Within rev-vdW-DF2, Rh(111) with one Rh atom 2.2 Å below the surface replaced by S is found to have a vertical position of S above the clean surface's outermost atoms of -1.58 angstrom, a deviation of the sulfur atom from the regular lattice position of 0.70 angstrom, a nearest S–Rh separation of 2.22 angstrom, a q_Bader(S) of -0.15 e and a maximum host-atom displacement of 0.25 angstrom.
Within rev-vdW-DF2, a substitutional S atom in the topmost atomic layer of the stepped Ir(211) surface (sulfur relaxes away from the ideal site) is found to have a vertical position of S above the clean surface's outermost atoms of 0.48 angstrom, a deviation of the sulfur atom from the regular lattice position of 2.36 angstrom, a nearest S–Ir separation of 2.32 angstrom, a q_Bader(S) of -0.22 e and a maximum host-atom displacement of 0.08 angstrom.